First-principles data

## pristine Rh(111), surface Rh atom (bonded to 9 Rh, and to Si of the adsorbate; 0.1 Å above the adsorbate-free surface's top heavy atom) beside reacted SiH3 (split into SiH (on Rh) and 2 × H (on Rh)), surface coverage 1.01 nm⁻²
r2SCAN ΔSCF on r2SCAN+rVV10 geometries results
remark: its lab check passed, but had no case like this; other products may be lower
core-level Rh 3d5/2 binding energy (from the Fermi level, calibrated to one measured line): 306.98 eV
core-level Rh 3d5/2 binding-energy shift (relative to the substrate's own line): -0.24 eV
initial-state part of the Rh 3d5/2 shift (relative to the substrate's own line): -0.44 eV
final-state (screening) part of the Rh 3d5/2 shift (relative to the substrate's own line): 0.20 eV